{"formula": "Cd₂Mg₃S₂Te₃", "sg": "R3m, no. 160", "case": "+2% biaxial strain in the (0001) plane", "xc": "DFT-HSE06", "frequency of the lowest Γ-point optical mode (negative values denote imaginary frequencies) [1/cm]": 26.00}
{"formula": "Cs2KSbF6", "sg": "Fm-3m", "xc": "DFT-PBEsol", "frequency of the lowest Γ-point optical mode (negative values denote imaginary frequencies) [1/cm]": -54.88}
{"formula": "CGe₃PbSi₃", "sg": "Pmm2, no. 25", "case": "+3.6% biaxial strain in the (100) plane", "xc": "DFT-r2SCAN", "frequency of the lowest Γ-point optical mode (negative values denote imaginary frequencies) [1/cm]": 78.20}
{"formula": "CdMg₂Se₄Zn", "sg": "P4̄2m, no. 111", "xc": "DFT-PBEsol", "frequency of the lowest Γ-point optical mode (negative values denote imaginary frequencies) [1/cm]": 50.93, "average ε∞": 5.964, "directionally averaged long-wavelength refractive index": 2.442, "birefringence n∥ − n⊥ relative to the optic axis": -0.033}
{"formula": "AuNiRhTa", "sg": "I4̄m2, no. 119", "xc": "HSE12s", "frequency of the lowest Γ-point optical mode (negative values denote imaginary frequencies) [1/cm]": 91.07}
{"formula": "NTi₂", "sg": "P3̄m1, no. 164", "case": "on the lattice of Hf2N", "xc": "HSE12s", "frequency of the lowest Γ-point optical mode (negative values denote imaginary frequencies) [1/cm]": 188.8}
{"formula": "CdPb₃S₄", "sg": "C2/m, no. 12", "xc": "DFT-PBEsol", "frequency of the lowest Γ-point optical mode (negative values denote imaginary frequencies) [1/cm]": 50.60}
{"formula": "Heusler Co₂ScSn", "case": "+3% biaxial strain in the (001) plane", "xc": "DFT-HSE06", "remark": "doubtful", "frequency of the lowest Γ-point optical mode (negative values denote imaginary frequencies) [1/cm]": 139.2}
{"formula": "BaCa₂MgO₈Si₂", "sg": "P3̄, no. 147", "xc": "rigid-ion Morse (force field)", "frequency of the lowest Γ-point optical mode (negative values denote imaginary frequencies) [1/cm]": 99.17}
{"formula": "NiPd₅", "sg": "P4/mmm, no. 123", "xc": "DFT-HSE06", "remark": "doubtful: the run may have ended in a false, metastable or unconverged electronic or spin state", "frequency of the lowest Γ-point optical mode (negative values denote imaginary frequencies) [1/cm]": -152.7}
{"formula": "Nb₅Pd", "sg": "Cmmm, no. 65", "xc": "DFT-r2SCAN", "frequency of the lowest Γ-point optical mode (negative values denote imaginary frequencies) [1/cm]": 107.1}
{"formula": "Ru₂Si₂SrY", "sg": "P4mm, no. 99", "xc": "PET-OMat-S (machine-learned potential)", "frequency of the lowest Γ-point optical mode (negative values denote imaginary frequencies) [1/cm]": 105.2}
{"formula": "AuCu₂Mg", "sg": "I4/mmm, no. 139", "xc": "MACE-MPA-0 (machine-learned potential)", "frequency of the lowest Γ-point optical mode (negative values denote imaginary frequencies) [1/cm]": 109.9}
{"formula": "Al₂GaGeLa₂", "sg": "P6̄m2, no. 187", "case": "+1% biaxial strain in the (0001) plane, other dimensions held", "xc": "DFT-HSE06", "frequency of the lowest Γ-point optical mode (negative values denote imaginary frequencies) [1/cm]": 36.62}
{"formula": "Pt8Pd2ZnHg", "sg": "I4/mmm", "xc": "MACE-MPA-0 (machine-learned potential)", "frequency of the lowest Γ-point optical mode (negative values denote imaginary frequencies) [1/cm]": 45.21}
{"formula": "S₂Sb₂SnTe₂", "sg": "R3m, no. 160", "case": "+2.4% uniaxial strain along [1-100]", "xc": "r²SCAN+rVV10", "frequency of the lowest Γ-point optical mode (negative values denote imaginary frequencies) [1/cm]": 27.08}
{"formula": "Au₂Ti₅V", "sg": "P4̄m2, no. 115", "xc": "PET-OMat-S (machine-learned potential)", "frequency of the lowest Γ-point optical mode (negative values denote imaginary frequencies) [1/cm]": 98.24}
{"formula": "La₃Li₄LuO₄", "sg": "I4mm, no. 107", "case": "on the lattice of La3LuAg4O4", "xc": "DFT-r2SCAN", "frequency of the lowest Γ-point optical mode (negative values denote imaginary frequencies) [1/cm]": -48.72}
{"formula": "ClLa₃O₄", "sg": "P4/mmm, no. 123", "xc": "PET-MAD-S 1.6 (machine-learned potential)", "frequency of the lowest Γ-point optical mode (negative values denote imaginary frequencies) [1/cm]": 40.61}
{"formula": "Mo₅V", "sg": "Cmmm, no. 65", "xc": "DFT-r2SCAN", "frequency of the lowest Γ-point optical mode (negative values denote imaginary frequencies) [1/cm]": 173.0}
{"formula": "CuNiTe", "sg": "F4̄3m, no. 216", "case": "at 20 GPa", "xc": "DFT (LDA)", "frequency of the lowest Γ-point optical mode (negative values denote imaginary frequencies) [1/cm]": 178.2}
{"formula": "Sr2Li2AsPO8", "sg": "Amm2", "xc": "MACE-MPA-0 (machine-learned potential)", "frequency of the lowest Γ-point optical mode (negative values denote imaginary frequencies) [1/cm]": -151.2}
{"formula": "CS₂", "sg": "R3̄c, no. 167", "case": "at 4 GPa", "xc": "DFT (LDA)", "frequency of the lowest Γ-point optical mode (negative values denote imaginary frequencies) [1/cm]": 27.83}
{"formula": "RuZr₄", "sg": "I4/m, no. 87", "xc": "DFT-PBEsol", "frequency of the lowest Γ-point optical mode (negative values denote imaginary frequencies) [1/cm]": 91.58}